Calculations on the etch step (*N)2(*NH)SiF + HF(g) + H2O(g) → (*N)2SiF2···*NH2 + H2O(g) (HF adding across the Si-N back bond (to *NH), with H2O as the proton's relay; biaxially strained by +4%) on β-Si3N4(0001) surface with 6.0 NH2 groups and 6.0 NH groups per nm² (periodic slab with a lateral area of 1.62 nm²) with r²SCAN+rVV10 yield a length of the new Si-F bond in the product of 1.69 Å and a length of the new N-H bond in the product of 1.04 Å.